formula	case	theory	remark	solute binding energy relative to a substitutional site in bulk Al3Sc, negative if bound [eV]
sulfur substituting for scandium at the Σ3 (112)[1-10] symmetric tilt grain boundary in L1_2 Al3Sc	Sc-site substitution at the site of greatest compression, GB area per solute 1.64 nm²	r2SCAN meta-GGA	not checked against measurements; the solute relaxes over 1 Å off that site	-1.21